DFT results

With r2SCAN's bands fitted to HSE06's (with spin-orbit coupling), we obtain for AgGaGe2Se6 in No. 9 a band gap of the bands used, in HSE06 with spin-orbit coupling of 2.16 eV.